ZrSi2O6 in C2/c, no. 15 by DFT (r2SCAN) -> lattice thermal conductivity along a at 600 K by the Boltzmann equation in r2SCAN 3.83 W/(m K), lattice thermal conductivity along b at 600 K by the Boltzmann equation in r2SCAN 3.77 W/(m K), lattice thermal conductivity along c at 600 K by the Boltzmann equation in r2SCAN 5.98 W/(m K), free path beyond which half of the heat is carried at 600 K by the Boltzmann equation in r2SCAN 12.3 nm, mean lattice thermal conductivity with one isotope of each element at 600 K by the Boltzmann equation in r2SCAN 4.45 W/(m K), share of the heat-carrying phonons' scattering that is by four-phonon collisions at 600 K by the Boltzmann equation in r2SCAN 22.8 %